| Compound | Space group | Case | Functional | Remark | Result |
|---|---|---|---|---|---|
| the gas-phase reaction Al(iPr-amd)I2 → AlI2 + iPr-amd | - | iPr-amd: N,N'-diisopropylacetamidinate | a collision-limit estimate on r2SCAN-D4//PBE0-D3(BJ) with Lindemann falloff | not checked against measurements | log10 of an upper bound on the rate constant in s⁻¹ (300 °C, in 100 Pa of N2) -23.0 |
| thermal ALD of Mo3Si on Si-terminated Mo3Si(110) from Mo((CH3)3CN)2(N(CH3)2)2, then SiH2Cl2 | - | doses: 10 Pa for 2 s then 100 Pa for 10 s, with 5 s purges | a mean-field microkinetic model on r2SCAN+rVV10//rev-vdW-DF2 (worse than guessing on published processes) | this model missed its lab check; growth from the precursor alone may be false; the model has no sink for the precursor's carbon, so any that stays limits growth; some by-products' volatility is assumed; saturation is unsure, as dense layers rebuild the surface; unlimited, CVD-like growth from an endless supply of gas, off the film's composition, with solid Si3N4 favoured; the precursor alone deposits more if its residues can form a compound | net Mo growth per cycle (400 °C) 3.8 atoms/nm²; net Si growth per cycle (400 °C) 7.7 atoms/nm² |
| cubic dititanium carbide | - | r2SCAN-relaxed structure | HSE06 + Boltzmann transport with a constant mean free path | the same calculation in r2SCAN missed its lab check | ordinary weak-field Hall coefficient at 295 K (negative if electron-like) -1.13 ×10⁻¹⁰ m³/C |
| the reaction IrH(PF3)2* → IrH(PF3)* + PF3* on Ir(111) | - | - | rev-vdW-DF2 | the saddle has no imaginary mode on a rigid slab | Ir-P distance in the transition state (breaking bond) 2.60 Å; net Bader charge on the adsorbate in the transition state -0.02 e; zero-point correction to the forward barrier -0.03 eV |
| m-ZrO2 (001) slab in vacuum (P21/c, 2 cation layers) | - | after in-plane lattice relaxation, areas referred to the as-cut slab, bare surfaces | r2SCAN on r2SCAN+rVV10 geometries | not checked against measurements; the film left that phase as it relaxed, and what it became depends on the search | excess energy per surface area (mean of both faces, relative to the crystal) 0.810 J/m²; energy relative to the bulk monoclinic (P21/c) phase 678.9 meV per cation; magnitude of the difference between its faces' vacuum levels 0.00 eV |
| amorphous In-Ga-Zn oxide (In:Ga:Zn = 3:1:2) | - | Zn atom (bonded to 4 O at 1.94 to 2.00 Å) (the lower in coupling of 2 such), defect-free, quenched sample 2 | LAK on r2SCAN geometries | such values missed their lab check; a learned potential made the glass | quadrupole coupling C_Q of ⁶⁷Zn 6.2 MHz |
| Re single atom on defective free-standing 1H-WSe2 monolayer with one missing W atom | - | - | r2SCAN+rVV10 | this method missed its lab check | energy relative to bulk Re (at its deepest site) -3.99 eV; energy relative to an adatom on the pristine sheet (at its deepest site) -11.12 eV |
| Ru(0001) with one fcc-bound H atom per top-layer Ru atom | - | C atom (in C6H12; bonded to H and 2 C, and to Ru of the surface; C-C 1.49 to 1.53 Å, C-surface Ru 2.17 Å) of reacted 3-hexyne (turned into C6H11 (with H from the slab, on H and Ru)), θ = 0.99 nm⁻² | PBEsol ΔSCF on r2SCAN+rVV10 geometries | its lab check passed, but had no case like this; other products may be lower | core-level C 1s binding energy (from the Fermi level, calibrated to one measured line) 283.35 eV |
| amorphous SiO2 film surface with an areal OH density of 4.1/nm² | - | H2 adsorbed on a full inhibitor layer of (diethylamino)trimethylsilane (bound by SiMe3(NEt2) + H* → SiC3H9* + C4H11N; 2.8 per nm²), supercell area of 1.45 nm² | HSE06-D3(BJ)//r2SCAN+rVV10 | r2SCAN+rVV10 missed its lab check on layers' densities and losses; one patch of a glass that a learned potential made; the slab has a lower form | molecular adsorption energy (negative if bound) -0.05 eV |
| bare W(110) | - | reaction [C5H7O2]* + HfCp2Me2 → Me* + [C5H7O2]Hf(C5H5)2Me* (HfCp2Me2 = bis(cyclopentadienyl)dimethylhafnium) at a full inhibitor layer of acetylacetone (enol) (bound by Hacac → C5H7O2* + ½ H2; 2.7 per nm²), 1.48 nm² cell | r2SCAN+rVV10 | an unconfirmed saddle | Bader charge of the reacting W atom at the transition state 0.08 e; Bader charge of the reacting O atom at the transition state -1.26 e; Bader charge of the reacting Hf atom at the transition state 2.22 e; Bader charge of the reacting C atom at the transition state -0.41 e |
| β-Si3N4(0001) with 6.0 NH2 and 6.0 NH per nm² | - | band of the bend of CH bonded to two C and Hf (mixed with the C-C stretch of CH bonded to two C and Hf; the highest in wavenumber of 5 such; 2 modes per cell) at the reacting site after the step N-H* + HfCp(NMe2)3 → N-Hf(C5H5)(NMe2)2* + HNMe2, 1.5 nm² cell | DFT-PBEsol | such values missed their lab check in r2SCAN+rVV10; the product may have lower forms | harmonic wavenumber (intensity-weighted mean) 1425 cm-1 |
| the gas-phase reaction PMe3 → PMe2 + Me | - | - | a collision-limit estimate on ωB97M-V//PBE0-D3(BJ) | not checked against measurements | log10 of an upper bound on the high-pressure rate constant in s⁻¹ (200 °C) -15.5; log10 of an upper bound on the high-pressure rate constant in s⁻¹ (300 °C) -9.5; log10 of an upper bound on the high-pressure rate constant in s⁻¹ (400 °C) -5.3 |
| pristine MgO(100) surface | - | reaction Mg(acnac)* + Hacnac(g) → Mg(acnac)2* + H* (on O) (acnac = 4-iminopent-2-en-2-olate) at a top Mg atom (originally bonded to 5 O), cell area 1.41 nm² | rev-vdW-DF2//r2SCAN+rVV10 | not checked against measurements | reaction energy of the ligand's uptake -1.05 eV |
| single N-for-O substitution in an amorphous oxide with cation composition In:Ga:Zn = 2:1:1 | - | EF at CBM, vs. ½N2 and ½O2, original O-site coordination: 1 Ga (1.87 Å) + 2 In (2.10, 2.25 Å) | hybrid DFT (HSE06) | a learned potential made the glass; not checked against measurements, and a related check on crystals missed; a single hole may be bound too weakly; one site in one model | formation energy (charge 0) 4.50 eV |
| sigma-5 (310)[001] symmetric tilt grain boundary in fcc Rh with Co impurity | - | area per solute atom of 0.91 nm² | DFT (r2SCAN) | this method missed its lab check | segregation energy from a substitutional site in bulk Rh (negative if bound) (most stable site) -0.13 eV |
| Si(111), with one H on each top Si atom | - | etch step (*Si)GeBr3 + H(g) → *Si• + GeHBr3(g) (H• breaking the last Ge-Si back bond, from the Ge side), 1.15 nm² cell | RPBE//r2SCAN+rVV10 | r2SCAN+rVV10 missed its lab check on barriers; its electronic state is in doubt; semilocal DFT tends to lower or remove radicals' barriers; the saddle covers only a later part of the step | activation barrier (from the start of the path) 0.13 eV; overall barrier (largest rise from any state to a later one, desorption included) 0.13 eV |
| antipolar orthorhombic (Pbca) ZrO2 with Y on 6.25% of the cation sites and compensating vacancies on 1.56% of the O sites | - | clamped to the polar phase's (001) plane at -2% biaxial strain, in its own lowest orientation, one quasi-random Zr30Y2O63 cell | r2SCAN+rVV10 | - | effective coordination number of Y 6.4; mean bond length of Y 2.258 Å; effective coordination number of Zr 6.7; mean bond length of Zr 2.147 Å; effective coordination number of O 3.4; mean bond length of O 2.149 Å |
| SiGe (F-43m) with Bi on 3.7% of the Ge sites (8.7×10²⁰ cm⁻³) | - | ordered alloy, periodic array of neutral dopants, at the undoped r2SCAN lattice, no spin-orbit coupling | DFT (r2SCAN) | not checked against measurements | Fermi level above the conduction band edge (undoped host with as many electrons in rigid bands) 0.260 eV; density of states at the Fermi level (undoped host with as many electrons in rigid bands) 5.3e+21 per eV per cm³ |
| one W-for-Si substitution 3.1 Å deep in C54-type TiSi2(111) with Si termination | - | lattice constants ordered a < b < c | rev-vdW-DF2 | this method missed its lab check on pure metals; the clean surface is partly reconstructed | substitution energy (W taken from solid W, Si returned to solid Si) 1.44 eV; segregation energy (from the like site 4.4 Å deep, negative if this site is favored) -0.51 eV |
| free-standing α-Al2O3(0001) thin film (corundum, R-3c, 5 cation layers) | - | Miller indices referred to a 4.8 × 4.8 × 13.0 Å cell, clean surface | HSE06 on r2SCAN+rVV10 geometries | not checked against measurements; the k-mesh can miss a band edge | electron affinity (from the bulk band edge, mean of both faces) -0.67 eV |
| HfRuGe | P-62m, hexagonal | r2SCAN-relaxed structure | r2SCAN + Boltzmann transport with a constant mean free path | not checked against measurements | transverse orbital magnetoresistance Δρ/ρ (averaged over three axes, with field times mean free path at 100 T nm) 1.1 %; transverse orbital magnetoresistance Δρ/ρ (averaged over three axes, with field times mean free path at 1000 T nm) 50 %; longitudinal orbital magnetoresistance Δρ/ρ (averaged over three axes, with field times mean free path at 100 T nm) 0.42 %; longitudinal orbital magnetoresistance Δρ/ρ (averaged over three axes, with field times mean free path at 1000 T nm) 11 % |
| am-InGaZnO4 | - | In atom (neighbours O at 2.07, 2.10, 2.11, 2.19 and 2.61 Å; H at 2.21 Å; nearest metal Ga at 3.21 Å; 2.21 Å from the defect) at interstitial H (charge 0; as H on metal; nearest metals Zn at 1.7 Å, In at 2.2 Å, Ga at 2.7 Å, Ga at 3.1 Å and Ga at 3.2 Å) | HSE06 on r2SCAN geometries | a learned potential made the glass; the structure isn't a minimum in HSE06; this form is never the stable one in HSE06 | net s spin on the atom (in its PAW sphere) -0.006 electrons; net p spin on the atom (in its PAW sphere) 0.003 electrons; net d spin on the atom (in its PAW sphere) 0.013 electrons |
| layered hexagonal (held flat) AlN with Zn on 8.33% of the cation sites and V on 4.17% of the cation sites | - | stress-free, one quasi-random Al42Zn4V2N48 cell | DFT-PBEsol | not checked against measurements | lattice constant a 3.308 Å; lattice constant c 4.198 Å |
| amorphous HfO2 film surface with an areal OH density of 6.7/nm² | - | full inhibitor layer of trimethylamine (bound by NMe3 → NMe3*), inhibitor coverage 1.7 nm⁻² (molecules), 1.19 nm² cell | transition-state theory on r2SCAN+rVV10 | this method missed its lab check on layers' densities and losses; one more molecule would fit; one patch of a glass that a learned potential made; this layer may not form | log10 of the rate constant of molecular desorption in s⁻¹ (150 °C) 10.2; log10 of the rate constant of molecular desorption in s⁻¹ (250 °C) 11.5; log10 of the rate constant of molecular desorption in s⁻¹ (350 °C) 12.4; log10 of the rate constant of molecular desorption in s⁻¹ (450 °C) 13.0 |